Simulation summary

1. a-InGaZnO4 at a low density of 4.75 g/cm³, O atom (bonded to 2 In and 1 Ga; 3.90 Å from the defect) at an O vacancy (charge +2; the missing O was bonded to 2 In and 1 Zn; nearest metals In at 2.2 Å, Zn at 2.3 Å, In at 2.4 Å, Ga at 3.2 Å and In at 3.5 Å): r2SCAN meta-GGA (remark: not checked against measurements; a learned potential made the glass; includes a lasting rearrangement of the glass; without the cell's charged background, about 0.2 eV higher per unit of positive charge; with the core hole its sign may differ) initial-state O 1s core-level shift (CLS) from the mean O binding energy in the defect-free film 0.38 eV, O 1s binding energy shift without final-state effects, relative to the same atom in the absence of the defect 0.39 eV